## gadolinium-doped Hf0.25Zr0.75O2, monoclinic P21/c polymorph, 12.5% cation-site substitution, 3.12% of O sites vacant as compensation, stress-free, one quasi-random Zr21Hf7Gd4O62 cell
r2SCAN+rVV10 results
one third of the trace of the static dielectric tensor at fixed strain: 19.0
smallest principal static relative permittivity, strain-clamped: 16.2
ε2^S (static, ε1^S ≤ ε2^S ≤ ε3^S, principal values): 19.6
largest principal static εr at constant strain: 21.1

## polar orthorhombic (Pca21) HfO2, (011) film at +1% biaxial strain, uniform polarization reversal with the polar and spacer layers swapping roles
r2SCAN results
remark: not checked against measurements
energy barrier for polarization reversal: 87.0 meV per formula unit
Ps along c (ΔP/2): 49.3 μC/cm²

## AlN (aluminum nitride), vanadium-on-Al substitution, charge +2, atom: Al with 4 N at 1.87 to 1.98 Å, 3.1 Å from the defect
r2SCAN results
QTAIM atomic charge of Al in the ground state: 2.40 e
Δq_Bader(Al) relative to the pristine bulk: 0.00 e

## amorphous mixed oxide of indium, gallium and zinc in the atomic proportions 5:1:6, O atom (of a hydroxyl; neighbours Zn at 2.02 Å (which has 4 O), In at 2.13 Å (5 O), In at 2.52 Å (6 O); H at 1.014 Å; 1.01 Å from the defect) at interstitial H (charge +1; as a hydroxyl; nearest metals Zn at 2.5 Å, In at 2.5 Å, Ga at 2.6 Å, Zn at 2.7 Å and Zn at 3.0 Å), 1 eV broadening, energy scale calibrated to ZnO's measured peak
r2SCAN with half a core hole results
remark: not checked against measurements; a learned potential made the glass; includes a lasting rearrangement of the glass
maximum cross-section σ_max of the 1st of 3 O K-edge absorption peaks: 0.63 Mb
O K-edge XAS intensity at the top of peak 2 of 3 (as a cross section): 0.58 Mb
peak absorption cross section σ_peak at the oxygen K edge (3rd peak out of 3): 1.37 Mb

## Rh (space group Fm-3m), Cu migration by the vacancy mechanism, on Rh's site, paired with a vacancy of Rh
optB86b-vdW on r2SCAN geometries results
remark: the same calculation in r2SCAN missed its lab check on differences between solutes
diffusion activation energy at the equilibrium vacancy concentration: 3.67 eV
Q at fixed vacancy concentration: 1.63 eV

## InGaZnO4 (amorphous), O atom (bonded to 2 In, 1 Ga and 1 Zn; 2.90 Å from the defect) at an O vacancy (charge +2; the missing O was bonded to 2 Ga and 1 Zn; nearest metals Zn at 1.9 Å, Ga at 2.1 Å, Ga at 2.7 Å, In at 3.6 Å and Ga at 3.8 Å)
r2SCAN results
remark: not checked against measurements; a learned potential made the glass; includes a lasting rearrangement of the glass; without the cell's charged background, about 0.2 eV higher per unit of positive charge; with the core hole its sign may differ
initial-state O 1s binding energy relative to the average for oxygen in the defect-free film: 0.07 eV
defect-induced initial-state shift in the O 1s binding energy of the same atom: -0.17 eV

## Si–O bond cleavage in SiF3-OSi(OSiH3)3 (a cluster model of SiO2) by F⁻ in aqueous solution, 3 further explicit waters, etchant at 1 mol/L, associative path
ωB97M-V/SMD//B3LYP-D4 results
remark: this method missed its lab check
fourth transition-state free energy with respect to infinitely separated reactants (silicon–oxygen bond cleavage, 25 °C): -9.2 kJ mol⁻¹
ΔG of the product complex vs. separated reactants (25 °C): -33.1 kJ mol⁻¹

## Si0.5Ge0.5(100) 2×1 with a single H bonded to each dimer atom, etch step (*Si)2(*SiH)GeF + HF(g) → (*Si)(*SiH)GeF2 + *SiH (HF breaking the Ge-Si back bond), at a site where one Ge atom starts bonded to F at 1.76, Si at 2.40, Si at 2.41, Si at 2.45 Å, 1.22 nm² cell
rev-vdW-DF2//r2SCAN+rVV10 results
remark: not checked against measurements; one random arrangement of the alloy
adsorption energy E_ads prior to reaction, with negative values for exothermic adsorption: -0.51 eV
reaction energy referenced to the separated reactants: -0.06 eV

## gas-phase DI process e⁻ + TaCl5(AsH3) → 2e⁻ + TaCl5⁺ + AsH3
ωB97M-V//ωB97X-D3(BJ) results
remark: not checked against measurements
thermodynamic threshold energy at 0 K: 10.76 eV

## vacuum-separated ZrO2 (111) slab containing 2 cation planes and constructed from the non-centrosymmetric orthorhombic structure (space group Pca2_1), polar axis c, with 4 H2O taken up on each face per 46 Å² cell
LDA on r2SCAN+rVV10 geometries results
remark: the same calculation in r2SCAN+rVV10 missed its lab check; includes the effect of the field from its faces' net charge
adsorption energy per H2O relative to the bare film (negative if favorable): -1.484 eV

## clean ruthenium (0001) surface, reaction [C5H6O2]H* + Ru(dmpd)2 → [C5H6O2]Ru(dmpd)* + Hdmpd (Ru(dmpd)2 = bis(2,4-dimethylpentadienyl)ruthenium) at a full inhibitor layer of acetylacetone (enol) (bound by Hacac → C5H7O2* + ½ H2; 2.5 per nm²), less one molecule per cell,, 1.57 nm² cell
optB88-vdW//r2SCAN+rVV10 results
remark: not checked against measurements; from a constrained structure, not a true saddle
ΔETS (vs. separated reactants): 0.45 eV
activation energy Ea referenced to the adsorbed state: 1.65 eV

## antimony adatom on copper (111)
transition-state theory on PBEsol with r2SCAN+rVV10's prefactor results
remark: the same calculation in r2SCAN+rVV10 missed its lab check on barriers; only a scale, as the barrier is under 3 kT
jump rate per path along the easiest diffusion direction at 25 °C: 3.6e+11 s⁻¹
jump rate per path along the easiest diffusion direction at 100 °C: 4.9e+11 s⁻¹
jump rate per path along the easiest diffusion direction at 250 °C: 6.8e+11 s⁻¹
jump rate per path along the easiest diffusion direction at 400 °C: 8.1e+11 s⁻¹